DFT results

## pseudomorphic iridium on a single layer of MoS₂, 2-ML overlayer
r2SCAN+rVV10 results
work function: 5.08 eV
shortest distance from the first layer to substrate S: 2.30 Å
Bader charge per atom of the first layer: 0.12 e
magnitude of the top layer's Hirshfeld spin moment per atom: 1.01 μB
top layer's d-band centre relative to the Fermi level: -1.90 eV

## F solute at the CSL-matched Mo(110)‖Ru(0001) interface, areal solute density 1/1.05 nm⁻², commensurate 15:16 surface cells, θ = 24.7°, ε(Ru) = 3%, 0.9%
r2SCAN results
remark: not checked against measurements; an idealized interface, with no sites tried inside the Ru
segregation energy from a substitutional site in bulk Mo (negative if bound) (most stable site): -1.46 eV

## amorphous SiO₂ with a surface OH density of 4.1 nm⁻², Hf atom (in ClHf; bonded to Cl, and to 3 O of the surface) of the adsorbed product of the step O-H* + (O)2HfCl2* → (O)3HfCl* + HCl (earlier: HfCl4 binds at O-H and loses Cl as HCl, then the grafted group loses Cl as HCl to another O-H), adsorbed at a surface density of 0.69 × 10¹⁴ per cm²
HSE06 ΔSCF on r2SCAN+rVV10 geometries results
remark: not checked against measurements; one small patch, and a learned potential made the glass; the surface is metastable, as it has a lower form; the product may have lower forms; less sure for a transition metal in a compound
core-level Hf 4f7/2 binding-energy shift (relative to Hf bonded to 4 Cl in gaseous HfCl4): -0.99 eV

## the reactant complex of the gas-phase reaction RuCp2 + C6H5OH → Ru(OC6H5)Cp + CpH, singlet; second reactant: a molecular model of a phenolic hydroxyl; surface modeled: an oxidised carbon mask, or a resist
r2SCAN-D4//ωB97X-D3(BJ) results
remark: not checked against measurements
enthalpy at 298 K relative to the separated reactants: -32.7 kJ/mol

## SiCl₂I* ⟶ SiClI* + Cl* at the Si-terminated (011) facet of IrSi (lattice constants b < a < c)
rev-vdW-DF2 results
remark: not checked against measurements
reaction energy (each species adsorbed separately): -0.74 eV

## gaseous YCl, name: yttrium monochloride
ωB97M-V without VV10//ωB97X-D3(BJ) results
remark: not checked against measurements
mean static electronic polarizability: 19.3 Å³

## rutile TiO₂, Pdᵢ
r2SCAN with HSE06 band edges results
remark: a further charge may be stable; a lower state may be missing
highest stable charge: 4 e
lowest stable charge: 0.00 e

## gaseous CH3Br, 10 Pa in a N₂ background of 100 Pa
unimolecular rate theory on r2SCAN-D4//PBE0-D3(BJ) results
remark: the same calculation in ωB97M-V missed its lab check on main-group rates
log10 of an upper bound on the total one-step unimolecular decomposition rate in s⁻¹ (100 °C): -25.9
log10 of an upper bound on the total one-step unimolecular decomposition rate in s⁻¹ (200 °C): -18.0
log10 of an upper bound on the total one-step unimolecular decomposition rate in s⁻¹ (300 °C): -12.8
log10 of an upper bound on the total one-step unimolecular decomposition rate in s⁻¹ (400 °C): -9.2
temperature at which an upper bound on the total one-step unimolecular decomposition rate reaches 0.01 s⁻¹: 770 °C

## cubic Y₂O₃, Taᵢ, optimal growth conditions for doping, Ta at 0 eV on a chemical-potential scale where the pure element is 0
r2SCAN with HSE06 band edges results
remark: a lower state may be missing; an unsure finite-size correction; not checked against measurements
formation energy with Fermi level at valence band top (charge +5): -11.30 eV
formation energy with Fermi level at valence band top (charge +4): -8.53 eV
formation energy with Fermi level at valence band top (charge +3): -5.46 eV
formation energy with Fermi level in mid gap: 2.77 eV

## the gas-phase dissociative ionization e⁻ + HfH2F2 → HfH2F + F⁺ + 2 e⁻
B2GP-PLYP-D3(BJ)//ωB97X-D3(BJ) results
remark: not checked against measurements; a structure keeps a stray imaginary mode
thermochemical threshold energy at 0 K: 24.63 eV

## antipolar o-ZrO₂ (100) film (Pbca, freestanding, 6 cation layers thick), indices for (a, b, c) = (10.1, 5.3, 5.1) Å, 2 NH₃(ads) per 27 Å² on each side
HSE06 on r2SCAN+rVV10 geometries results
remark: not checked against measurements
surface energy (mean of both faces, relative to the crystal and free NH3 at 0 K): 0.58 J/m²
energy relative to the bulk monoclinic (P21/c) phase and free NH3 at 0 K: 217.1 meV per cation
energy of the crystal that it was cut from relative to the bulk monoclinic (P21/c) phase: 55.1 meV per cation
energy change from the bare film (per NH3 taken up, negative if favorable): -0.977 eV

## CHOH on CO/Rh(111) at a precoverage of 6.0 CO/nm², in-plane cell area 1.01 nm²
r2SCAN+rVV10//rev-vdW-DF2 results
remark: the same calculation in rev-vdW-DF2 missed its lab check on clean surfaces; the slab's lower magnetic state isn't used
formation energy (against CH4(g), H2O(g) and H2(g)): 1.01 eV
change in adsorption energy from the clean surface (positive if weaker): -0.27 eV

## otherwise H-terminated Ge(110), reaction SnH4(g) → SnH3* + H* (dissociative adsorption) at two bonded surface atoms (bare Ge and bare Ge), A = 1.36 nm² per surface cell
RPBE//r2SCAN+rVV10 results
remark: not checked against measurements
adsorption energy before reaction (negative if bound): 0.11 eV
reaction energy (from the separated reactants to the product): -1.08 eV

## β-Si₃N₄ (P6₃/m, hexagonal), Ti_Si, charge -1, spin 1/2, about Cs symmetry, nucleus: Si with 4 N at 1.67 to 1.74 Å, 3.13 Å from the atom with the most spin
DD-PBE0 on HSE06 geometries results
remark: the isotropic part lacks core polarization
isotropic ²⁹Si hyperfine coupling a: -19.3 MHz
axial ²⁹Si hyperfine coupling b (A∥ = a + 2b): -1.30 MHz

## gaseous SFCl, name: chlorofluorosulfur
binary-encounter-Bethe (BEB) theory on Hartree-Fock orbitals with an ωB97M-V threshold results
peak total electron-impact ionization cross section: 7.00 Å²

## isolated neutral Ca–Lu atom pair, lowest-lying state found, rV(r)/(Z_1Z_2) in atomic units
scalar-relativistic r2SCAN results
remark: not checked against measurements
screening function (2.2 Å apart): 0.000158
screening function (2.4 Å apart): 5.78e-05
screening function (2.6 Å apart): -1.34e-05
screening function (2.8 Å apart): -5.88e-05